Simulation summary

- Al₂O₃(0001) (α phase, hydroxylated, terminal OH: 5.1 nm⁻², bridging OH: 5.1 nm⁻²), N atom (in NH4, which has no bond to the surface; bonded to 4 H; donating 5 H bonds to O) of reacted NH3 (turned into NH4 (with H from the slab, with no bond to the surface)), coverage 0.73 per nm²: HSE06 ΔSCF on r2SCAN+rVV10 geometries (remark: not checked against measurements; other products may be lower) nitrogen 1s core-electron binding energy shift (ΔCEBE) from N bonded to 3 H in gaseous NH₃ 1.63 eV